We ran r²SCAN on decohesion at a (10-10) layer of phosphorus atoms substituting for nitrogen in hexagonal AlN [No. 186] (wurtzite structure, 1.62 P per nm² or 1 per 4 primitive cells of the plane, neutral cell, cut between atomic planes 1.79 Å apart, with Al and N outermost on both sides, with P on the relaxed surface after cleaving) (remark: may depend on the slab's thickness; may be a surface state) and found that its vacuum-referenced binding energy of the highest occupied state of the P-bearing face is 5.45 eV.
We ran r²SCAN on the (-111) surface of Ga2O3 [C2/m] (β-gallia-type structure, axes b < c < a, β = 104°, 16.1 Å slab, relaxed in the 1×1 cell, cut between atomic planes 0.30 Å apart, with O outermost on both sides) (remark: may be a surface state) and found that its E_vac − E_HOMO is 7.17 eV.